| formula | symmetry | method | energy of mixing from ScFePt2 and ZrFePt2 in the P4/mmm structure [meV/atom] | Poisson's ratio (Hill average) | longitudinal speed of sound in a polycrystal [km/s] | transverse speed of sound in a polycrystal [km/s] | elastic Debye temperature [K] |
|---|---|---|---|---|---|---|---|
| ZrSc2Fe3Pt6 intermetallic | C2/m, monoclinic | DFT-PBEsol | -4.747 | 0.293 | 4.873 | 2.637 | 355.7 |